DFT results

Compound  Space group  experimental value  Method  Result
LiHf$_{2}$ZrRu$_{2}$Ir$_{3}$Al$_{2}$Si  P3m1, no. 156  -  r2SCAN  calculated density 12.03 g cm⁻³; atomization energy per atom 6.44 eV per atom
CaThBr6  Pmma  -  r2SCAN+rVV10  calculated density 5.36 g cm⁻³; energy relative to competing phases 44 meV/atom; atomization energy per atom 4.21 eV per atom
Mg5Pd6Bi  P4/mmm  -  r2SCAN  calculated density 8.06 g cm⁻³; energy relative to competing phases 27 meV/atom; atomization energy per atom 3.57 eV per atom; total density of states (TDOS) at E$_{F}$ 0.34 per eV per atom
TaSe$_{2}$  Ama2, no. 40  TaSe2 (2H, P63/mmc): density 8.669 g/cm³  r2SCAN+D4  calculated density 7.98 g cm⁻³; energy relative to competing phases 13 meV/atom
Sc$_{3}$Mg$_{2}$Pt$_{3}$  P6$_{3}$/mcm, no. 193  -  r2SCAN  calculated density 8.44 g cm⁻³; energy relative to competing phases -1 meV/atom; atomization energy per atom 5.11 eV per atom; total density of states (TDOS) at E$_{F}$ 0.68 per eV per atom
La3Ga5GeO14  P321  -  r2SCAN  calculated density 5.91 g cm⁻³; energy relative to competing phases 1 meV/atom; atomization energy per atom 5.64 eV per atom
ZnLi6GeSi2Te2Se8  P21, #4  -  r2SCAN+rVV10  calculated density 3.86 g cm⁻³; energy relative to competing phases 26 meV/atom; atomization energy per atom 3.47 eV per atom
Li$_{2}$Mg$_{2}$HfO$_{5}$  C2/m, no. 12  -  r2SCAN  calculated density 5.48 g cm⁻³; energy relative to competing phases 17 meV/atom; atomization energy per atom 5.69 eV per atom
V$_{4}$CoNi$_{3}$Cu$_{4}$  P2/m, no. 10  -  r2SCAN  calculated density 8.28 g cm⁻³; total density of states (TDOS) at E$_{F}$ 0.695 per eV per atom
Hf$_{2}$MnCo$_{3}$  R-3m, no. 166  -  r2SCAN  calculated density 11.60 g cm⁻³; energy relative to competing phases 72 meV/atom; atomization energy per atom 5.31 eV per atom; total density of states (TDOS) at E$_{F}$ 0.58 per eV per atom
TiTaCr$_{2}$C$_{3}$  Cm, no. 8  -  PBEsol  calculated density 8.38 g cm⁻³; energy relative to competing phases 31 meV/atom; total density of states (TDOS) at E$_{F}$ 0.49 per eV per atom
BiTcO$_{5}$  P-1, no. 2  -  r2SCAN  calculated density 5.45 g cm⁻³; energy relative to competing phases -10 meV/atom; atomization energy per atom 4.69 eV per atom
LuHf$_{2}$ZrN$_{5}$  Cmcm, no. 63  -  r2SCAN  calculated density 10.29 g cm⁻³; energy relative to competing phases -19 meV/atom; atomization energy per atom 7.11 eV per atom
LiNbFeSi  F-43m, no. 216  -  r2SCAN  calculated density 6.29 g cm⁻³; energy relative to competing phases 97 meV/atom; atomization energy per atom 4.66 eV per atom
MnRh2Hg  P21/m  -  r2SCAN  calculated density 12.20 g cm⁻³; energy relative to competing phases 113 meV/atom; atomization energy per atom 3.77 eV per atom; total density of states (TDOS) at E$_{F}$ 0.71 per eV per atom
YBiAl$_{2}$O$_{6}$  Pmc2$_{1}$, no. 26  -  r2SCAN  calculated density 7.08 g cm⁻³; energy relative to competing phases 50 meV/atom; atomization energy per atom 6.00 eV per atom
NaLaSb$_{2}$O$_{7}$  Imma, no. 74  -  r2SCAN  calculated density 5.98 g cm⁻³; energy relative to competing phases 36 meV/atom; atomization energy per atom 4.91 eV per atom
hexagonal WN  P-6m2, no. 187  density 15940 kg/m³ (hexagonal)  r2SCAN  calculated density 16.13 g cm⁻³; atomization energy per atom 6.53 eV per atom; total density of states (TDOS) at E$_{F}$ 0.492 per eV per atom
Li$_{3}$FeAl$_{2}$O$_{6}$  C2/m, no. 12  -  r2SCAN+U  calculated density 3.73 g cm⁻³; energy relative to competing phases 22 meV/atom
Ba$_{2}$BiI  C2/c, no. 15  -  r2SCAN+rVV10  calculated density 5.54 g cm⁻³; energy relative to competing phases -19 meV/atom; atomization energy per atom 3.70 eV per atom
NiTi$_{13}$Sn$_{2}$O$_{32}$  Immm, no. 71  -  r2SCAN+U  calculated density 4.67 g cm⁻³; energy relative to competing phases 48 meV/atom; total density of states (TDOS) at E$_{F}$ 0.09 per eV per atom
NaTaNb$_{12}$O$_{33}$  Amm2, no. 38  -  r2SCAN  calculated density 4.42 g cm⁻³; energy relative to competing phases 29 meV/atom; atomization energy per atom 6.69 eV per atom
Sm$_{2}$BiSb  P6$_{3}$/mmc, no. 194  -  r2SCAN  calculated density 7.96 g cm⁻³; energy relative to competing phases 47 meV/atom; total density of states (TDOS) at E$_{F}$ 0.14 per eV per atom
Al$_{3}$GeSeS  P3m1, no. 156  -  r2SCAN  calculated density 3.09 g cm⁻³; atomization energy per atom 3.88 eV per atom; total density of states (TDOS) at E$_{F}$ 0.168 per eV per atom
CaTi2Nb4N10  Cm  -  r2SCAN  calculated density 5.19 g cm⁻³; energy relative to competing phases 33 meV/atom; atomization energy per atom 6.29 eV per atom
AgTa$_{2}$Se$_{4}$  Pmc2$_{1}$, no. 26  -  r2SCAN  calculated density 8.10 g cm⁻³; energy relative to competing phases 44 meV/atom; atomization energy per atom 4.89 eV per atom; total density of states (TDOS) at E$_{F}$ 0.07 per eV per atom
AgInS$_{2}$  R-3m, no. 166  AgInS2 (chalcopyrite, I-42d): density 5 g/cm³ (low-temperature form)  r2SCAN  calculated density 5.97 g cm⁻³; energy relative to competing phases 44 meV/atom; atomization energy per atom 3.33 eV per atom
Be$_{2}$GaGeSiN$_{5}$  C222$_{1}$, no. 20  -  r2SCAN  calculated density 4.63 g cm⁻³; energy relative to competing phases 32 meV/atom; atomization energy per atom 5.26 eV per atom
Bi$_{3}$Mn$_{2}$SbS$_{8}$  Cm, no. 8  -  r2SCAN+rVV10  calculated density 5.70 g cm⁻³; energy relative to competing phases 5 meV/atom; atomization energy per atom 3.61 eV per atom
AgTe  Pmmn, no. 59  AgTe (empressite, Pnma): density 7.5 g/cm³ (given as specific gravity)  rev-vdW-DF2  calculated density 7.68 g cm⁻³; energy relative to competing phases 18 meV/atom; total density of states (TDOS) at E$_{F}$ 0.44 per eV per atom
Li$_{6}$Pt$_{2}$Cu  R-3m, no. 166  -  r2SCAN  calculated density 6.88 g cm⁻³; energy relative to competing phases -1 meV/atom; atomization energy per atom 3.14 eV per atom; total density of states (TDOS) at E$_{F}$ 0.26 per eV per atom
Ba$_{4}$Zn$_{5}$As$_{4}$O$_{3}$  Pmna, no. 53  -  r2SCAN  calculated density 5.95 g cm⁻³; energy relative to competing phases 24 meV/atom; atomization energy per atom 3.64 eV per atom